Computed values

1. clean Mo(110) surface versus an a-Ta2O5 surface with 4.7 OH groups per nm², initial uptake of MoCl5 after the inhibitor ethanol (100 Pa; a layer with a one-molecule gap in each cell wherever it stays), precursor at 10 Pa: transition-state theory on optB88-vdW//r2SCAN+rVV10 (no better than guessing on published processes) (remark: r2SCAN+rVV10 missed its lab check on sticking probabilities; first steps on ideal surfaces, not a film's selectivity; one patch of a glass that a learned potential made; the slab has a lower form; this approach missed its lab check on selectivity; uptake on Mo(110) is rough; uptake on Ta2O5 is rough) log10 of the uptake rate ratio of Mo(110) to Ta2O5 at 400 °C 2.9